{"formula": "amorphous oxide with a metal composition of In:Ga:Zn = 5:1:3", "case": "In atom (neighbours O at 2.05, 2.13, 2.15, 2.17 and 2.38 Å; nearest metal Zn at 2.79 Å; 3.98 Å from the defect) at interstitial H (charge +1; as a hydroxyl; nearest metals Zn at 2.4 Å, Zn at 2.5 Å, Zn at 2.5 Å, In at 2.6 Å and In at 2.7 Å)", "xc": "r2SCAN ΔSCF", "remark": "not checked against measurements; a learned potential made the glass; the structure isn't a minimum in HSE06; includes a lasting rearrangement of the glass; without the cell's charged background, about 0.2 eV higher per unit of positive charge", "core-level In 3d binding-energy shift (relative to its element's mean in the defect-free film) [eV]": 0.23}
{"formula": "one Sc atom on free-standing monolayer 1H-MoTe2 with one Te vacancy in the upper face", "xc": "HSE06+rVV10 on r2SCAN+rVV10 geometries", "remark": "not checked against measurements", "barrier to pass through the sheet from where it lands (from above) [eV]": 3.47, "barrier to pass through the sheet from where it lands (from below) [eV]": 0.55}
{"formula": "bare Mo(110)", "case": "band of the C-C stretch of CH3 bonded to C (mixed with the C-C stretch of C bonded to three C and Ru; the lower in wavenumber of 2 such; one mode per cell) at the reacting site after the step Ru(dmbd)(CO)3 → Ru(dmbd)(CO)2* + CO* (dmbd = 2,3-dimethylbutadiene), 1.1 nm² cell", "xc": "rev-vdW-DF2", "remark": "not checked against measurements; the product may have lower forms", "infrared intensity (per cell, field normal to the surface) [km/mol]": 2.0}
{"formula": "clean Pd(111)", "case": "ordered monolayer of the carboxylic acid C11H5F17O2 (R-COOH → RCOO* + ½ H2, R = 1H,1H,2H,2H-perfluorodecyl), 2.54 molecules per nm², 1 per cell", "xc": "r2SCAN+rVV10 on rev-vdW-DF2 geometries", "remark": "not checked against measurements; r2SCAN+rVV10's magnetism here may be an artefact", "work function of the uncoated surface [eV]": 5.34}
{"formula": "beta-Ga2O3", "sg": "C2/m", "case": "Ge on Ga's site next to N on O's site, charge 0, at a 4-fold site of Ga and a 4-fold site of O, Cs symmetry, atom: the defect's N, with 1 Ge and 3 Ga as neighbours", "xc": "r²SCAN", "on-site force constant (stiffest axis, with all other atoms held) [eV/Å²]": 34.4, "on-site force constant (middle axis, with all other atoms held) [eV/Å²]": 17.3, "on-site force constant (softest axis, with all other atoms held) [eV/Å²]": 14.6}
{"formula": "alpha-cristobalite SiO2 (101) surface bearing 4.9 F per square nanometre", "case": "etch step (*O)2SiF2 + Cl(g) → (*O)SiClF2 + *O• (Cl• breaking the Si-O back bond, from the Si side; once the site has reacted with 1 HF), 1.63 nm² cell", "xc": "rev-vdW-DF2//r2SCAN+rVV10", "remark": "r2SCAN+rVV10 missed its lab check on barriers; semilocal DFT tends to lower or remove radicals' barriers", "activation barrier (from the adsorbed state) [eV]": 1.27, "reverse barrier [eV]": 0.20, "overall barrier (largest rise from any state to a later one) [eV]": 1.27}
{"formula": "interstitial O near the interface of SiO2 on Si(110)", "case": "3.2 Å into the amorphous SiO2 from interface 1, bonded to 2 Si at charge 0, bonded to 1 H + 1 Si at charge -2", "xc": "HSE06", "remark": "one site in one model; its rebonding leaves an atom further out short of a bond", "net spin moment (charge state -1) [μB]": 1, "length of the O atom's shortest bond, to H (charge state -1) [Å]": 1.358, "intrinsic atomic orbital (IAO) charge of the O atom (charge state -1) [e]": -0.96, "largest Hirshfeld spin of one atom, on Si (charge state -1) [μB]": 0.52}
{"formula": "Ti5Si3", "sg": "P63/mcm", "case": "interstitial H, under 1 bar of H2, if no compound forms", "xc": "PBEsol on rescaled r2SCAN geometries", "remark": "not checked against measurements; beyond the dilute limit, so only a formal value", "log10 of the solubility in H atoms per host atom (100 °C)": 6.5, "log10 of the solubility in H atoms per host atom (400 °C)": 1.8, "log10 of the solubility in H atoms per host atom (800 °C)": -0.4}